DFT results

With SCAN, we obtain for a sheet of SnSSe (remark: doubtful) an ionization energy of 6.71 eV.
With GGA-PBEsol, we obtain for W$_3$Ta$_2$ (Fmmm) (+1.2% equibiaxial strain in (010)) a density of states within about 0.2 eV of the Fermi level of 0.563 states/eV per atom, an energy relative to the unstrained cell of 5.150 meV/atom and a mean in-plane stress, positive in tension of 4.265 GPa.